DFT results

tetragonal LuNi4P2 (P42/mnm) / SCAN / N(E) within ~0.4 eV of EF: 0.646 states/eV per atom
orthorhombic PNbO4 (Cmcm) / r²SCAN+D3(BJ)-ATM / bulk modulus B0: 149 GPa
B4As3Sb (Cm), -2% biaxial strain in the (001) plane / PBEsol / ΔE vs. the undeformed cell: 11.75 meV atom⁻¹ / average in-plane normal stress (+ tensile, − compressive): -6.551 GPa
monoclinic NbWGeSi3 (Cm) / LAK / N(E) within ~0.2 eV of EF: 0.241 states/eV per atom